## LuAuIn [P-62m], r2SCAN structure
LAK + Boltzmann transport with a constant relaxation time results
remark: the same calculation in r2SCAN missed its lab check on Hall coefficients for a constant mean free path; so anisotropic that a polycrystal's value can lie far from the mean
ordinary Hall coefficient R0 at 295 K in a weak field parallel to a (negative for electron-like carriers): 2.89 ×10⁻¹⁰ m³/C
weak-field ordinary Hall constant at 295 K for a c-axis field (positive if hole-like): 78.1 ×10⁻¹⁰ m³/C
ordinary ⟨RH⟩ (295 K, B → 0, orientation average): 28.0 ×10⁻¹⁰ m³/C

## Sn2 Y1 [Cmcm, No. 63], r²SCAN meta-GGA geometry, axes labelled b, a, c from longest to shortest
PBEsol + Boltzmann transport with a constant relaxation time results
remark: the same calculation in r2SCAN missed its lab check on Hall coefficients for a constant mean free path; the mean Hall coefficient's sign depends on the scattering that is assumed
ordinary Hall coefficient R0 at 295 K in a weak field parallel to a (negative for electron-like carriers): -0.936 ×10⁻¹⁰ m³/C
ordinary low-field Hall coefficient RH for B ∥ b at 295 K (negative for electrons): -1.14 ×10⁻¹⁰ m³/C
weak-field ordinary Hall constant at 295 K for a c-axis field (positive if hole-like): -1.32 ×10⁻¹⁰ m³/C
ordinary ⟨RH⟩ (295 K, B → 0, orientation average): -1.13 ×10⁻¹⁰ m³/C